compound & symmetry & system & method & remark & result \\
\hline
rutile SnO2 & P42/mnm & defect pair of Sn-site In and Sn-site In (In_Sn–In_Sn), charge -1, spin 1/2, about Cs symmetry, nucleus: Sn with 6 O at 2.04 to 2.07 Å, 4.89 Å from the atom with the most spin, mean of 2 alike & DD-PBE0 on HSE06 geometries & the isotropic part lacks core polarization & isotropic ¹¹⁹Sn hyperfine coupling constant A_iso 11.2 MHz; anisotropic ¹¹⁹Sn hyperfine coupling constant b (A∥ = a + 2b) -0.69 MHz \\
a single W adatom at a B step (with a triangular microfacet) of Cu(111) & - & - & transition-state theory on RPBE with r²SCAN+rVV10's prefactor & the same calculation in r2SCAN+rVV10 missed its lab check on barriers; the adatom is metastable, as it's lower once it enters or rearranges the surface; functionals disagree on its spin & hop frequency per pathway for crossing the descending step at 25 °C 4.4 s⁻¹; hop frequency per pathway for crossing the descending step at 100 °C 920 s⁻¹; hop frequency per pathway for crossing the descending step at 250 °C 400000 s⁻¹; hop frequency per pathway for crossing the descending step at 400 °C 1.2e+07 s⁻¹ \\
amorphous In-Ga-Zn oxide (In:Ga:Zn = 1:3:2) & - & O atom (bonded to 1 In, 1 Ga and 1 Zn; 3.76 Å from the defect) at an O vacancy (charge +2; the missing O was bonded to 1 In, 2 Ga and 1 Zn; nearest metals In at 2.1 Å, Zn at 2.3 Å, Ga at 2.4 Å, Ga at 2.4 Å and In at 2.8 Å) & r2SCAN & not checked against measurements; a learned potential made the glass; without the cell's charged background, about 0.2 eV higher per unit of positive charge; with the core hole its sign may differ & O 1s binding energy shift in the initial-state approximation, relative to the O mean in the pristine film -0.14 eV; initial-state O 1s core-level shift (CLS) from the same atom's binding energy in the pristine structure 0.09 eV \\
Ge DB backed by three Ge atoms near the Ge(001)/SiO2 interface & - & 0.7 Å into the Ge from interface 1, total charge 0, reaction: Ge• + HCl → Ge-Cl + H & r2SCAN & one path at one site in one model; the released atom ends up bonded, not free; an end point may not be fully relaxed; the reactants have a lower arrangement; only H's modes are counted; not checked against measurements & zero-point energy correction to the forward activation energy, with hydrogen -0.107 eV; ΔZPE of the forward barrier for D -0.076 eV; ZPE correction to the reverse activation energy (H) -0.084 eV; ZPE(transition state) − ZPE(final state) for deuterium -0.060 eV; ZPE correction to the reaction energy (H) -0.023 eV; ZPE(final state) − ZPE(initial state), D isotope -0.016 eV \\
dissociation of adsorbed HF into adsorbed F and H on Al-terminated Al3Ta(110) precovered with 17.2 F per nm² & - & surface cell area 1.4 nm² & RPBE//rev-vdW-DF2 & not checked against measurements; the surface itself rearranges; the layer rearranges into a lower form than its reference; the layer has a lower arrangement that the search missed; may include a further rebuilding of the surface; the layer is metastable & energy of reaction with all species adsorbed separately -0.70 eV \\
F-43m phase of ZnTe with Br-for-Te substitution at 6.25% of the Te positions (doping level 1.1×10²¹ cm⁻³) & - & ordered neutral dopants, r2SCAN+rVV10 lattice parameters of the pristine host, spin-orbit coupling neglected & TASK on r²SCAN geometries & not checked against measurements & Fermi energy measured from the bottom of the conduction band for rigid filling of the undoped host bands with as many electrons 0.592 eV; N(EF) of the undoped host with rigid bands filled to the same electron concentration 6.2e+21 per eV per cm³ \\
gallium zinc oxide (amorphous, 1 Ga per 5 Zn) & - & O atom (bonded to 1 Ga and 2 Zn at 1.82 to 1.97 Å) (the lower in coupling of 2 such), no defects, quench #4 & r²SCAN with semicore states & such values missed their lab check; a learned potential made the glass & NQCC C_Q for ¹⁷O 4.03 MHz \\
hafnium zirconium oxide HfZrO4 & Pc & Hf-site Au (Au_Hf), net spin moment: 0 μB for charge +1, 1 μB for charge 0 & HISS & such values missed their lab check & luminescence band width at 0 K for capture of an electron by the defect with charge +1 0.60 eV \\
N2H4 adsorbed on Ru(10-15) precovered with 1.2 chd per nm² & - & 1.69 nm² cell, chd: 1,3-cyclohexadiene & optB88-vdW//rev-vdW-DF2 & the same calculation in rev-vdW-DF2 missed its lab check on clean surfaces; the clean surface's cell may differ in width & coverage-induced change in adsorption energy from the clean surface (positive if weaker) 0.40 eV \\
4H-SiC & P63mc & Al on C's site, on the hexagonal site of C, net spin 1 μB at charge 0 and 0 μB at charge -1, in a metastable form at charge -1 & r2SCAN & the same atoms are lower as another defect & total mass-weighted distortion ΔQ (0/-1) 0.76 amu^½ Å; largest atomic displacement between the 0 and -1 charge states 0.07 angstrom \\
F/AlN(0001) at θ = 0.75 F per surface Al & - & surface Al atom (bonded to 3 N; 2.0 Å below the adsorbate-free surface's top heavy atom) beside reacted ZnEt2 (split into C2H5Zn (on F) and C2H5 (on Al)), coverage 1.00 × 10¹⁴ cm⁻² & HSE06 ΔSCF on r²SCAN+rVV10 geometries & its lab check passed, but had no case like this; the slab has an unscreened polarization field; the slab's own field lowers the top's lines by roughly 0.55 eV against the substrate's; other products may be lower; less sure, as electrons probably drifted into a level that the hole pulls down & Al 2p3/2 core-level shift with respect to the substrate line 0.86 eV \\
cobalt silicide CoSi2 & Fm-3m & brittle cleavage along a (111) sheet of Pd solutes occupying Co lattice sites, fluorite-type structure, 2.05 Pd per nm² (1 per 4 primitive surface cells), charge-neutral cell, cleaved between atomic planes 1.53 Å apart, Si-terminated on both sides & r2SCAN & not checked against measurements & change in rigid work of separation per Pd atom relative to the pure crystal -0.63 eV; maximum traction under rigid separation 28.8 GPa; relative shift of the maximum traction from the pure-crystal value -6.2 % \\
P-doped In2O3 (Ia-3, 9.5×10²⁰ cm⁻³, 3.12% of In sites substituted) & - & ordered array of neutral impurities, 6 nearest-neighbor O, pure host's r2SCAN lattice, local symmetry 2, spin-orbit coupling neglected & r2SCAN & not checked against measurements & energy shift upon doping of the lowest component of the split valence band maximum -0.319 eV; spectral weight of the lowest VBM-derived level 8 %; Ev(doped) − Ev(undoped) for the second-lowest sublevel of the split edge -0.079 eV; spectral weight of the second-lowest VBM-derived level 44 %; energy shift with doping of the third-lowest level split from the valence band edge -0.017 eV; spectral weight of the third-lowest level into which the valence band edge splits 23 % \\
C on O's site with added H near the interface of amorphous HfO2 on amorphous InGaZnO4 & - & 6.7 Å into the amorphous InGaZnO4 from interface 1 & TASK & one site in one model; a metastable level in HSE06; the same calculation in HSE06 missed its lab check & Et − Ev (0/-1), a-InGaZnO4 1.21 eV \\
amorphous In-Ga-Zn oxide (In:Ga:Zn = 2:1:3) & - & O atom (bonded to 4 Zn at 1.95 to 2.05 Å), defect-free, quenched sample 7 & r²SCAN with semicore states & such values missed their lab check; a learned potential made the glass & NQCC C_Q for ¹⁷O 2.04 MHz \\
splitting of surface-bound SiH4 into adsorbed SiH3 and one hydrogen adatom on the silicon-terminated (112) face of tetragonal MoSi2 precovered with 8.1 chlorine atoms per square nanometer & - & surface cell area 1.24 nm² & harmonic transition-state theory on rev-vdW-DF2 & this method missed its lab check on clean surfaces' barriers; the layer has a lower arrangement that the search missed; the surface itself rearranges; the layer rearranges into a higher form than its reference, and a lower one may exist; may include a further rebuilding of the surface; a lower path, on which other bonds change too, may exist & log10 of the reactive uptake coefficient at 300 °C, excluding site blocking by the layer -12.1 \\
O2 adsorbed on the Al-terminated Ni2Al3(10-11) surface & - & - & optB88-vdW//rev-vdW-DF2 & the same calculation in rev-vdW-DF2 missed its lab check on binding energies; some starts fell apart, so it may be short-lived & adsorption free energy in the harmonic approximation at 200 °C and 10 Pa -2.91 eV; adsorption free energy in the harmonic approximation at 300 °C and 10 Pa -2.67 eV; adsorption free energy in the harmonic approximation at 400 °C and 10 Pa -2.42 eV \\
6-atom titanium cluster adsorbed on the α-cristobalite SiO2(101) surface bearing 2.4 trimethylsiloxy and 2.4 OH groups per nm² & - & lowest-energy geometry found, no chemical reaction with the support & PBEsol & the same calculation in r2SCAN+rVV10 missed its lab check; may include a change of the surface itself; an atom lies within the surface; includes the cost of raising sunken adatoms to the surface; a much lower form may have been missed; rests on an intact structure that is metastable against reacting with the surface; the flat form may be barely stable, or a saddle; the heaped form may be barely stable, or a saddle; the flat form isn't level & cluster binding energy per atom vs. separated adatoms on the surface (positive = bound) 2.50 eV \\
otherwise H-covered Si(110) & - & band of the rock of CH3 bonded to Si (mixed with the wag of SiH2 bonded to C and Ge; 2 modes per cell) at the reacting site after the step SiH3CH3(g) → SiH2CH3* + H* (at two bonded surface atoms (bare Ge and bare Ge)), 1.3 nm² cell & r²SCAN+rVV10 & not checked against measurements; the product may have lower forms & infrared intensity per cell for polarization perpendicular to the surface 110 km/mol \\
alpha-Al2O3 & R-3c & defect pair of Al-site Y and interstitial O (Y_Al–O_i), charge +2, spin 1, about C1 symmetry, nucleus: O with 3 Al at 1.90 to 2.17 Å, 1 O at 2.08 Å and 1 Y at 2.35 Å, 4.87 Å from the atom with the most spin & r²SCAN on HSE06 geometries & - & ¹⁷O quadrupole coupling constant -7.25 MHz; spin density integrated over the atom's Voronoi cell 0.511 electrons \\
gallium zinc oxide (amorphous, 1 Ga per 2 Zn) & - & Ga atom (bonded to 4 O; 3.64 Å from the defect) at interstitial H (charge +1; as a hydroxyl; nearest metals Zn at 2.5 Å, Ga at 2.5 Å, Zn at 2.6 Å, Zn at 2.9 Å and Zn at 3.1 Å) & r2SCAN & not checked against measurements; a learned potential made the glass; without the cell's charged background, about 0.2 eV higher per unit of positive charge; with the core hole its sign may differ & Ga 1s binding energy shift in the initial-state approximation, relative to the Ga mean in the pristine film -0.55 eV; initial-state Ga 1s core-level shift (CLS) from the same atom's binding energy in the pristine structure 0.06 eV \\
Zn_5 on clean GaN(10-10) & - & lowest-energy structure lying parallel to the surface & r²SCAN+rVV10 & - & smallest Zn-Zn separation within the cluster 2.39 angstrom; nearest-neighbour distance to surface N 1.95 angstrom; net Bader charge of the cluster 1.33 e; Hirshfeld-partitioned net spin moment on the supported cluster 0.0 μ_B; adhesion energy from a single-point free-cluster reference at the supported geometry (positive if bound) 6.70 eV \\
amorphous Ga-Zn oxide (Ga:Zn = 5:1) & - & Ga atom (neighbours O at 1.84, 1.84 and 1.86 Å; nearest metal Ga at 2.70 Å; 1.93 Å from the defect) with the most spin in its sphere at an O vacancy holding one H (charge 0; as H on metal; the missing O was bonded to 3 Ga and 1 Zn; nearest metals Ga at 1.6 Å, Ga at 1.9 Å, Ga at 2.0 Å, Zn at 2.6 Å and Ga at 3.5 Å) & HSE06 on r²SCAN geometries & a learned potential made the glass; this form is never the stable one in HSE06 & atomic s spin population ρs in the PAW sphere 0.107 electrons; p contribution to the atom's net spin in its projector augmented-wave (PAW) sphere 0.117 electrons; d-projected spin population within the atomic PAW sphere 0.016 electrons \\
reaction Co(CH3CH(CH3)NC(CH3)NC(CH3)CH3)* → Co* + CH3CH(CH3)NC(CH3)NC(CH3)CH3* on Co/Si-terminated CoSi(100) & - & - & r²SCAN+rVV10//rev-vdW-DF2 & the same calculation in rev-vdW-DF2 missed its lab check; the energy of spin polarization is rev-vdW-DF2's; the path may rise further; only an estimate, as no saddle converged; the slab's lower magnetic state isn't used & ETS − EIS, with the adsorbed reactant as initial state 1.15 eV \\